Compound, System, Functional, Remark, Result
"AlMe2(OiPr) adsorbed on Si0.5Ge0.5(100), with OH on each dimer's Si and H on its Ge, on alternate sides of the row", "molecular adsorption, coverage 0.82 nm⁻²", HSE06-D3//r2SCAN+rVV10, "not checked against measurements; one random arrangement of the alloy; counts from the monomer, though the vapour can be largely dimers; at best metastable, as a reacted form is lower in r2SCAN+rVV10", adsorbate binding energy E_b (more negative = stronger binding) -1.57 eV
BCl3 on fluorinated cubic bixbyite Y2O3(111) with F_br at 3.1 nm⁻², "molecular adsorption, coverage 0.52 nm⁻²", rev-vdW-DF2//r2SCAN+rVV10, not checked against measurements, adsorbate binding energy E_b (more negative = stronger binding) -2.69 eV
N2H4 adsorbed on Mo(110) precovered with 1.7 PhEt per nm², "1.75 nm² cell, PhEt: ethylbenzene", rev-vdW-DF2, this method missed its lab check on clean surfaces; the search may have missed a lower arrangement of the layer, adsorption energy ΔE_ads (exothermic negative) -1.29 eV
"atomic Cl adsorbed on hydroxylated α-Al2O3(0001), with 15.3 bridging OH per nm²", coverage 0.73 per nm², ωB97M-V//r2SCAN+rVV10, not checked against measurements, adsorbate binding energy E_b (more negative = stronger binding) -0.72 eV; E_ads (vs. ½ Cl2) 0.53 eV
adsorbed CO on a bare β-Mo2N (001) surface, "molecular adsorption, coverage 0.69 nm⁻²", vdW-DF2, "the same calculation in r2SCAN+rVV10 missed its lab check; the surface is metastable, as it has a lower form", adsorbate binding energy E_b (more negative = stronger binding) -1.08 eV
"CH4 adsorbed on dried amorphous SiO2, with strained, exposed Si and 1.4 free OH per nm²", "coverage 0.69 per nm², intact", RPBE-D3//r2SCAN+rVV10, "the same calculation in r2SCAN+rVV10 missed its lab check; one small patch, and a learned potential made the glass; the surface is metastable, as it has a lower form", adsorbate binding energy E_b (more negative = stronger binding) -0.26 eV
CO2 adsorbed on a free-standing hexagonal BN monolayer, "molecular adsorption, coverage 0.74 nm⁻²", HSE06-D3//r2SCAN+rVV10, not checked against measurements, adsorbate binding energy E_b (more negative = stronger binding) -0.16 eV
HF on a suspended single layer of WS2, "molecular adsorption, coverage 0.72 nm⁻²", ωB97M-V//r2SCAN+rVV10, not checked against measurements, adsorbate binding energy E_b (more negative = stronger binding) -0.13 eV
H2O on the bare nickel (100) surface, "molecular adsorption, coverage 1.04 nm⁻²", RPBE, the same calculation in r2SCAN+rVV10 missed its lab check, adsorbate binding energy E_b (more negative = stronger binding) -0.17 eV
Co(tmeda)Cl2 adsorbed on Si-terminated CoSi2(111), tmeda: tetramethylethylenediamine, RPBE//rev-vdW-DF2, "the same calculation in rev-vdW-DF2 missed its lab check; some starts fell apart, so it may be short-lived", "adsorption energy ΔE_ads (exothermic negative) -0.34 eV; reaction energy of formation from solid cobalt and the gases CH4, NH3, HCl and H2 6.33 eV"
"SiH3(NMe2) adsorbed on bare Ge(100), with buckled dimers (p(2×2))", "molecular adsorption, coverage 0.78 nm⁻²", RPBE-D3//r2SCAN+rVV10, the same calculation in r2SCAN+rVV10 missed its lab check, adsorbate binding energy E_b (more negative = stronger binding) -0.96 eV
Hdmap adsorbed on Al/Ni-terminated NiAl(110), Hdmap: 1-dimethylamino-2-propanol, optB88-vdW//rev-vdW-DF2, the same calculation in rev-vdW-DF2 missed its lab check, "adsorption energy ΔE_ads (exothermic negative) -1.22 eV; formation energy referenced to gas-phase CH4, H2O, NH3 and H2 3.27 eV"